Calculated properties

r2SCAN+U run on trigonal ZnUSbO6 in P-31c, no. 163 finished: size of the Sb NMR quadrupolar coupling C_Q = 18.6 MHz, frequency of the uppermost Sb NQR line = 5.59 MHz, V_zz(O) = 7.33 ×10²¹ V/m², O-site field-gradient asymmetry parameter = 0.92, size of the O NMR quadrupolar coupling C_Q = 4.54 MHz, frequency of the uppermost O NQR line = 1.22 MHz
r2SCAN shifted to the HSE06 gap run on monoclinic Na2MnSe2S in C2/m, no. 12 finished: calculated energy difference ΔE (absorption onset minus band gap) = 0.23 eV, direct absorption onset at α = 10 μm⁻¹ = 1.35 eV, direct contribution to the absorption coefficient at 589 nm = 27 per μm, ideal solar cell efficiency for a 0.5 μm thick absorber with direct absorption only = 24.2 %
r2SCAN+U run on triclinic CaY2MoO6 in P1, no. 1 finished: ∂E_g/∂p = -3.0 meV/GPa, calculated dE_g/d ln V = 0.40 eV, calculated derivative of the smallest direct gap with respect to ln V = 0.40 eV, logarithmic derivative of the magnetic moment with respect to volume = 0.15, K = 135 GPa
DFT-r2SCAN run on tetragonal Cs3SrCu2(SCN)7 in I-42m, no. 121 finished: nearest-neighbour bond length d(C–N) = 1.17 Å, nearest-neighbour bond length d(C–S) = 1.64 Å, nearest-neighbour bond length d(Cu–S) = 2.30 Å, nearest-neighbour bond length d(Sr–N) = 2.71 Å, nearest-neighbour bond length d(Cs–N) = 3.16 Å, nearest-neighbour bond length d(Cs–C) = 3.61 Å
DFT-r2SCAN run on orthorhombic LaEu2Pt3Pb3 in Amm2, no. 38 finished: magnetization M = 0.00 Bohr magnetons per atom
r2SCAN+U run on hexagonal K2CrF6 finished: nearest-neighbour bond length d(Cr–F) = 1.83 Å, nearest-neighbour bond length d(K–F) = 2.79 Å
r2SCAN+rVV10 run on orthorhombic LaSn2Te4 in Cmcm, no. 63 finished: calculated band gap including spin-orbit coupling = 0.00 eV
DFT-r2SCAN run on trigonal SrErNpO6 in P-31c, no. 163 finished: E_f = -3.21 eV per atom
r2SCAN+rVV10 run on RbAg2ThCl8 in P-1 finished: cell volume per atom = 28.6 Å3/atom
DFT-r2SCAN run on trigonal Ni2Ir in P-3m1, no. 164 finished: perceptual lightness L* = 86, a* coordinate in CIELAB color space = 2, yellowness (b*) = -1, C* = 2
DFT-r2SCAN run on tetragonal SrMnRuP2 in I-4m2, no. 119, Ru-99 Mossbauer data finished: Ru IS vs. Ru metal = -0.35 mm/s, signed quadrupole coupling constant (QCC) of Ru = 0.29 mm/s, V_zz(Ru) = 3.77 ×10²¹ V/m², Ru-site field-gradient asymmetry parameter = 0.33
r2SCAN with spin–orbit coupling run on trigonal LiAc3B2O8 in P-3m1, no. 164 finished: SOC-induced valence-band spin splitting = 0.00 meV, valence-band spin-splitting coefficient α = 0.00 eV Å, SOC-induced conduction-band spin splitting = 0.00 meV, k-linear conduction-band spin-splitting coefficient = 0.00 eV Å